Within HSE06 hybrid DFT, a pair made of chlorine substituting for oxygen and silicon substituting for zirconium in monoclinic zirconia in P2₁/c, No. 14 (charge 0, spin 1/2, on the O site with 3 Zr at a mean 2.09 Å, about C1 symmetry, nucleus: Zr with 7 O at 2.05 to 2.31 Å, 3.3 Å from the atom with the most spin) (remark: hardly checked against measurements for such a metal; this charge is never the stable one; much of the isotropic part may be the PAW potential's error; the isotropic part is numerically unsure by about 3 MHz; the orbital term is left out, and may be large; the isotropic part lacks core polarization) is found to have a ⁹¹Zr hyperfine interaction tensor eigenvalue closest to zero of 6.59 MHz, an intermediate-magnitude principal value of the ⁹¹Zr hyperfine tensor of 9.15 MHz and a ⁹¹Zr hyperfine interaction tensor eigenvalue of greatest magnitude of 11.0 MHz.
A pair made of lanthanum substituting for hafnium and an oxygen vacancy in HZO in Pc, No. 7 (polar orthorhombic phase, Hf and Zr in alternate (001) planes, charge +2, spin 1/2, on the O site with 2 Hf and 1 Zr at a mean 2.11 Å, about C1 symmetry, nucleus: Zr with 7 O at 2.05 to 2.23 Å, 3.16 Å from the atom with the most spin) was studied in HSE06 hybrid DFT (remark: the defect's images may have set the spin's place; the isotropic part is numerically unsure by about 3 MHz; the isotropic part lacks core polarization), where its ⁹¹Zr hyperfine interaction tensor eigenvalue closest to zero equals 2.97 MHz, its intermediate-magnitude principal value of the ⁹¹Zr hyperfine tensor equals 3.71 MHz and its ⁹¹Zr hyperfine interaction tensor eigenvalue of greatest magnitude equals 4.06 MHz.